Computed values

Formula, Symmetry, System, Functional, Result
As4 Be1 Pb2 Zn1, "Ama2, #40", -, r2SCAN, density 6.555 g/cm³; mean distance to the nearest neighbour 2.406 Å; lattice constant a 8.227 Å; lattice constant b 8.245 Å; lattice constant c 11.78 Å
FePtPd3Ir3, Pmm2, -, r2SCAN, density 16.50 g/cm³; mean distance to the nearest neighbour 2.695 Å; lattice constant a 3.860 Å; lattice constant b 3.863 Å; lattice constant c 7.742 Å; mean distance from the Ir site to its 12 nearest neighbours 2.728 Å
Pt1 S6 Sn1 Zr1, "P3m1, #156", -, r²SCAN+rVV10, density 5.136 g/cm³; mean distance to the nearest neighbour 2.508 Å; lattice constant a 3.623 Å; lattice constant c 16.99 Å; mean distance from the Zr site to its 6 nearest neighbours 2.555 Å
zirconium monotelluride (ZrTe), "F-43m, #216", -, r2SCAN, density 5.313 g/cm³; mean distance to the nearest neighbour 2.811 Å; lattice constant a 6.492 Å; shortest distance from Zr to another atom 2.811 Å
Ta2Ti3C2N3, P3m1, -, r2SCAN, density 8.993 g/cm³; mean distance to the nearest neighbour 2.185 Å; lattice constant a 2.968 Å; lattice constant c 13.83 Å; mean distance from the Ti site to its 6 nearest neighbours 2.185 Å
Co1 F6 Rb2, "Fm-3m, #225", -3.6% uniaxial strain along [001], r2SCAN, density 3.782 g/cm³; mean distance to the nearest neighbour 2.101 Å; shortest distance from Rb to its first shell of neighbours 2.980 Å; longest distance from Rb to its first shell of neighbours 3.045 Å; mean transverse strain 1.274 %
C1 Mo3, "Pnma, #62", -, r2SCAN, density 9.727 g/cm³; mean distance to the nearest neighbour 2.177 Å; lattice constant a 5.578 Å; lattice constant b 7.407 Å; lattice constant c 4.956 Å; mean distance from the Mo site to its 2 nearest neighbours 2.204 Å
In1 Mo1 N2, "R-3m, #166", -, r2SCAN, density 7.511 g/cm³; mean distance to the nearest neighbour 2.264 Å; lattice constant a 2.992 Å; lattice constant c 20.43 Å; mean distance from the In site to its 6 nearest neighbours 2.849 Å
Si4 Ta2 Ti1 Zr1, "Pm, #6", -, r2SCAN, density 8.164 g/cm³; mean distance to the nearest neighbour 2.512 Å; lattice constant a 5.069 Å; lattice constant b 3.738 Å; lattice constant c 6.584 Å; β of the conventional cell 90.72 °
Cu1 F6 Gd1, "R-3m, #166", -, PBEsol, density 6.244 g/cm³; mean distance to the nearest neighbour 1.956 Å; lattice constant a 6.817 Å; lattice constant c 6.637 Å; mean distance from the Gd site to its 12 nearest neighbours 2.527 Å
AuSn2Bi, P21/m, -, PBEsol, density 10.72 g/cm³; mean distance to the nearest neighbour 2.962 Å; lattice constant a 4.178 Å; lattice constant b 8.524 Å; lattice constant c 5.908 Å; β of the conventional cell 108.7 °
As4 S1 Te2, "R-3m, #166", -, r²SCAN+D3(BJ), density 5.678 g/cm³; mean distance to the nearest neighbour 2.684 Å; lattice constant a 3.840 Å; lattice constant c 40.33 Å; mean distance from the As site to its first shell of neighbours 2.678 Å